Calculated properties

Compound & Symmetry & Case & Method & Remark & Calculated electronic band gap [eV] \\
\hline
BaPdInSn$_{2}$ & - & (100) film, ca. 10 Å thick, in the ordered crystal's own setting & HSE12s+SOC & - & 0.0 \\
YScIn$_{2}$N$_{4}$ & P2$_{1}$/m & - & HSE06 & - & 2.2 \\
HfTi$_{2}$N$_{2}$ & Immm & - & PBEsol+DMFT & - & 0.0 \\
TiTa$_{2}$NbMo$_{4}$ & R-3m & (11-20) surface, t$_{film}$ = 11.3 Å & HSE06 & - & 0.0 \\
ordered Mg$_{0.2}$Cd$_{0.4}$Hg$_{0.4}$Te & R3m & (11-20) surface, t$_{film}$ = 9.2 Å & LDA & - & 1.3 \\
VMo$_{3}$ & - & (010) film, ~9 Å thick ({110} of the parent cubic lattice) & r2SCAN & - & 0.0 \\
PtAu$_{4}$Ag & Cmc2$_{1}$ & - & r²SCAN+SOC & - & 0.0 \\
Ti$_{3}$TaIn$_{2}$C$_{2}$ & P3m1 & (11-20) surface, t$_{film}$ = 4.7 Å & HSE06 & - & 0.0 \\
YSc$_{2}$InN & P4/mmm & - & r2SCAN & - & 0.0 \\
SiSb2Te4 & R-3m & sheet, 1 layer & rev-vdW-DF2 & - & 0.6 \\
ScSeS & P-1 & - & PBEsol & - & 0.7 \\
Fe$_{2}$MnGeN & I4/mcm & - & LDA & not the ground state & 0.0 \\